[r2SCAN] tetragonal Mg3Y4Ga (P4/mmm, #123), Ag_Mg center (next to 6 Mg and 8 Y), 1 in 12: substitution energy = -0.21 eV
[SevenNet-0 (machine-learned potential)] hexagonal YTaN2 (P6_3/mmc, #194), Lu_Y center, 1 in 8: substitution energy = -0.56 eV